First-principles data

| crystal | case | functional | remark | Marcus capture barrier (electron capture at charge -1) [eV] | Marcus capture barrier (hole capture at charge -2) [eV] |
|---|---|---|---|---|---|
| GaAs | vacancy–Te defect pair (VGa–TeAs), net spin 1 μB at charge -1 and 0 μB at charge -2 | HISS | the carrier changes its orbital on the way; such barriers missed their lab check, and real ones can be far lower | 0.42 | 0.13 |